First-principles data

Crystal; System; Method; Remark; Result
hydroxylated (101) surface of α-cristobalite SiO2, 4.9 OH nm⁻², all single silanols; reaction O-H* + SiPh(OMe)3 → O-Si(OMe)3* + C6H6 (first ligand exchange), 1.63 nm² supercell; transition-state theory on ωB97M-V//r2SCAN+rVV10; r2SCAN+rVV10 missed its lab check on barriers; "log10 of the rate constant of crossing the barrier in s⁻¹ (from the adsorbed state, 100 °C) -11.4; log10 of the rate constant of crossing the barrier in s⁻¹ (from the adsorbed state, 200 °C) -6.3; log10 of the rate constant of crossing the barrier in s⁻¹ (from the adsorbed state, 300 °C) -3.0; log10 of the rate constant of crossing the barrier in s⁻¹ (from the adsorbed state, 400 °C) -0.6"
otherwise H-passivated 4H-SiC(0001) surface with bilayer-high steps; "reaction C2H5* → H* + C2H4(g) (β-hydride elimination; the group's β H atom goes to the C atom that bore the alkyl) at two neighbouring atoms of a step's edge (C-C2H5 and C-H), 2.62 nm² supercell"; transition-state theory on HSE06-D3(BJ)//r2SCAN+rVV10; "not checked against measurements; a lower path may exist"; "log10 of the rate constant of crossing the barrier in s⁻¹ (1100 °C) 1.8; log10 of the rate constant of crossing the barrier in s⁻¹ (1350 °C) 3.8; log10 of the rate constant of crossing the barrier in s⁻¹ (1600 °C) 5.3"
Ge(100)-(2×1), OH + H on every dimer, non-alternating (all OH on the same side of the dimer row); reaction O-H* + ZrCl4 → O-ZrCl3* + HCl (first ligand exchange), 1.28 nm² supercell; transition-state theory on ωB97M-V//r2SCAN+rVV10; r2SCAN+rVV10 missed its lab check on barriers; "log10 of the rate constant of crossing the barrier in s⁻¹ (from the adsorbed state, 100 °C) 1.5; log10 of the rate constant of crossing the barrier in s⁻¹ (from the adsorbed state, 200 °C) 3.9; log10 of the rate constant of crossing the barrier in s⁻¹ (from the adsorbed state, 300 °C) 5.5; log10 of the rate constant of crossing the barrier in s⁻¹ (from the adsorbed state, 400 °C) 6.6"
2×1 H/Ge(001) surface with one Sn atom dimerized with the first atom; reaction H* + H* → H2(g) (recombinative desorption) at neighbouring atoms of two dimers in one row (Ge-H and Ge-H), 2.56 nm² supercell; transition-state theory on RPBE//r2SCAN+rVV10; r2SCAN+rVV10 missed its lab check on barriers; "log10 of the rate constant of crossing the barrier in s⁻¹ (300 °C) 1.3; log10 of the rate constant of crossing the barrier in s⁻¹ (400 °C) 3.1; log10 of the rate constant of crossing the barrier in s⁻¹ (500 °C) 4.4"
clean Si(001)-(2×1) with its surface layer replaced by Ge; reaction SiH3CH3(g) → SiH2CH3* + H* (dissociative adsorption) at the two atoms of one dimer (bare Ge and bare Ge), 2.36 nm² supercell; transition-state theory on rev-vdW-DF2//r2SCAN+rVV10; r2SCAN+rVV10 missed its lab check on barriers; "log10 of the rate constant of crossing the barrier in s⁻¹ (from the adsorbed state, 800 °C) 9.1; log10 of the rate constant of crossing the barrier in s⁻¹ (from the adsorbed state, 1000 °C) 9.6"
Si(100)-(2×1):H, one H per surface dimer atom; reaction Si-H* + HfCl4 → Si-HfCl3* + HCl (ligand exchange on a hydrogen-ended surface), 1.18 nm² supercell; transition-state theory on HSE06-D3(BJ)//r2SCAN+rVV10; "not checked against measurements; the products lie above the transition state"; "log10 of the rate constant of crossing the barrier in s⁻¹ (from the adsorbed state, 300 °C) -0.8; log10 of the rate constant of crossing the barrier in s⁻¹ (from the adsorbed state, 400 °C) 1.3"
hydrogen-covered Si(001)-(2×1) surface, apart from the reaction site, with one tin atom directly underneath that site; reaction Si2H6(g) → SiH3* + SiH3* (dissociative adsorption) at the two atoms of one dimer (bare Si and bare Si), 2.36 nm² supercell; transition-state theory on rev-vdW-DF2//r2SCAN+rVV10; r2SCAN+rVV10 missed its lab check on barriers; "log10 of the rate constant of crossing the barrier in s⁻¹ (from the adsorbed state, 800 °C) 10.3; log10 of the rate constant of crossing the barrier in s⁻¹ (from the adsorbed state, 1000 °C) 10.7"
hydroxylated m-HfO2(001) with 7.6 bridging OH groups per nm²; "reaction O-H* + (O)2Hf(NEtMe)2* → (O)3Hf(NEtMe)* + HNEtMe (later ligand exchange; following O-H* + Hf(NEtMe)4 → O-Hf(NEtMe)3* + HNEtMe and then O-H* + O-Hf(NEtMe)3* → (O)2Hf(NEtMe)2* + HNEtMe; the grafted Hf is bonded to three O of the surface), 1.06 nm² supercell"; transition-state theory on ωB97M-V//r2SCAN+rVV10; "r2SCAN+rVV10 missed its lab check on barriers; may be largely strain"; "log10 of the rate constant of crossing the barrier in s⁻¹ (100 °C) 1.3; log10 of the rate constant of crossing the barrier in s⁻¹ (200 °C) 3.8; log10 of the rate constant of crossing the barrier in s⁻¹ (300 °C) 5.5; log10 of the rate constant of crossing the barrier in s⁻¹ (400 °C) 6.7"
uncovered Ru(0001) surface; "reaction NMe2* + H* → HNMe2 (ligand's removal by adsorbed hydrogen; following HNMe2 → NMe2* + H*), 1.01 nm² supercell"; transition-state theory on r2SCAN+rVV10; "not checked against measurements; the products lie above the transition state"; "log10 of the rate constant of crossing the barrier in s⁻¹ (100 °C) -5.7; log10 of the rate constant of crossing the barrier in s⁻¹ (200 °C) -1.5; log10 of the rate constant of crossing the barrier in s⁻¹ (300 °C) 1.2; log10 of the rate constant of crossing the barrier in s⁻¹ (400 °C) 3.2"
hydroxylated α-Al2O3(0001), with 15.3 bridging OH per nm²; reaction O-H* + AlMe2(OiPr) → O-AlMe2* + iPrOH (first ligand exchange), cell area 1.37 nm²; transition-state theory on HSE06-D3(BJ)//r2SCAN+rVV10; "r2SCAN+rVV10 missed its lab check on barriers; the products lie above the transition state"; "log10 of the rate constant of crossing the barrier in s⁻¹ (from the adsorbed state, 100 °C) 5.4; log10 of the rate constant of crossing the barrier in s⁻¹ (from the adsorbed state, 200 °C) 6.9; log10 of the rate constant of crossing the barrier in s⁻¹ (from the adsorbed state, 300 °C) 7.9; log10 of the rate constant of crossing the barrier in s⁻¹ (from the adsorbed state, 400 °C) 8.6"